With Tersoff (force field), we obtain for GeSi$_2$ (P3m1, trigonal) (uniaxial strain ∥ [0001]: -3%) a frequency of the lowest Γ-point optical mode (negative values denote imaginary frequencies) of 101.1 1/cm.
Calculations on cubic perovskite calcium zirconium trioxide (at p = 1.5 GPa) with r2SCAN yield a frequency of the lowest Γ-point optical mode (negative values denote imaginary frequencies) of -177.2 1/cm.
Calculations on ordered Cd$_{0.5}$Hg$_{0.5}$Te (P$\bar{4}$m2, tetragonal) (uniaxial strain ∥ [100]: -1%) with PBEsol yield a frequency of the lowest Γ-point optical mode (negative values denote imaginary frequencies) of 25.09 1/cm.
Calculations on Pb$_2$CGe (P3m1, trigonal) with LDA yield a frequency of the lowest Γ-point optical mode (negative values denote imaginary frequencies) of 26.59 1/cm.
With PBE, we obtain for NbRuCoAl (P4mm, tetragonal) (-2.4% (001) biaxial strain) a frequency of the lowest Γ-point optical mode (negative values denote imaginary frequencies) of 159.2 1/cm.
With r2SCAN, we obtain for LiOH (R3m) (-4.5% uniaxial strain along [0001]) a frequency of the lowest Γ-point optical mode (negative values denote imaginary frequencies) of 363.0 1/cm and an orientationally averaged electronic relative permittivity ε$_r$,∞ of 2.445.
Calculations on RbTe$_2$O$_6$ (Fd$\bar{3}$m, cubic) (keeping the CsTe$_2$O$_6$ lattice) with PBE yield a frequency of the lowest Γ-point optical mode (negative values denote imaginary frequencies) of 35.00 1/cm.
When CdBr2 (R-3m) is measured, the refractive index is 2.027 (at 589 nm, middle principal value). Calculations on 4H-cadmium dibromide with PBE+D3(BJ) yield a frequency of the lowest Γ-point optical mode (negative values denote imaginary frequencies) of 20.31 1/cm, an orientationally averaged electronic relative permittivity ε$_r$,∞ of 4.198, a directionally averaged long-wavelength refractive index of 2.049 and a birefringence Δn (n$_e$ − n$_o$) of -0.173.
Calculations on LiAu2Sb2 (I4/mmm) with PET-OMAD-S (machine-learned potential) yield a frequency of the lowest Γ-point optical mode (negative values denote imaginary frequencies) of -143.4 1/cm.
Calculations on LiHV$_2$O$_6$ (R3, rhombohedral) (keeping the LiHNb$_2$O$_6$ lattice) with PBE yield a frequency of the lowest Γ-point optical mode (negative values denote imaginary frequencies) of -1507 1/cm.
With PBE, we obtain for WVN2 (P4/mmm) (remark: doubtful) a frequency of the lowest Γ-point optical mode (negative values denote imaginary frequencies) of -317.2 1/cm.
Calculations on aluminium diboride (P6/mmm, hexagonal) with MACE-MPA-0 (machine-learned potential) yield a frequency of the lowest Γ-point optical mode (negative values denote imaginary frequencies) of 245.0 1/cm.
Calculations on Ba$_2$SnTiO$_6$ (P4/mmm, tetragonal) (+1.5% (001) biaxial strain) with rigid-ion Morse (force field) yield a frequency of the lowest Γ-point optical mode (negative values denote imaginary frequencies) of 101.8 1/cm.
With PET-OMat-S (machine-learned potential), we obtain for LaZnFeO$_4$ (R3m, rhombohedral) a frequency of the lowest Γ-point optical mode (negative values denote imaginary frequencies) of 86.74 1/cm.
Calculations on wurtzite Si$_{0.5}$Ge$_{0.5}$ (P6$_3$mc, hexagonal) (uniaxial strain ∥ [11$\bar{2}$0]: +2.4%) with revPBE yield a frequency of the lowest Γ-point optical mode (negative values denote imaginary frequencies) of 68.81 1/cm.
Calculations on PtCuNi (F$\bar{4}$3m, cubic) with EAM (force field) yield a frequency of the lowest Γ-point optical mode (negative values denote imaginary frequencies) of 171.1 1/cm.
Calculations on fluorite-type CoSi2 (Fm-3m) (-2% biaxial strain in the (001) plane) with RPBE yield a frequency of the lowest Γ-point optical mode (negative values denote imaginary frequencies) of 311.9 1/cm.
With PBE, we obtain for anti-NiAs-type niobium(III) nitride (uniaxial strain ∥ [0001]: +1.6%) a frequency of the lowest Γ-point optical mode (negative values denote imaginary frequencies) of 165.2 1/cm.
With EAM (force field), we obtain for Cu$_2$PtNi (R3m, rhombohedral) a frequency of the lowest Γ-point optical mode (negative values denote imaginary frequencies) of 60.85 1/cm.
Calculations on clausthalite (lead monoselenide) (+1.6% (001) biaxial strain) with r2SCAN yield a frequency of the lowest Γ-point optical mode (negative values denote imaginary frequencies) of -31.92 1/cm.
With PET-OMat-S (machine-learned potential), we obtain for WCoNi$_2$Si$_8$ (P4mm, tetragonal) a frequency of the lowest Γ-point optical mode (negative values denote imaginary frequencies) of 94.44 1/cm.
Calculations on baria (P4/nmm, tetragonal) (keeping the PbO lattice) with LDA yield a frequency of the lowest Γ-point optical mode (negative values denote imaginary frequencies) of 131.9 1/cm.
With PBEsol, we obtain for Ni2PAs (P-6m2) (+2% biaxial strain in the (0001) plane) a frequency of the lowest Γ-point optical mode (negative values denote imaginary frequencies) of 84.81 1/cm.
With PBEsol, we obtain for InAlP2 (P-4m2) a frequency of the lowest Γ-point optical mode (negative values denote imaginary frequencies) of 96.49 1/cm.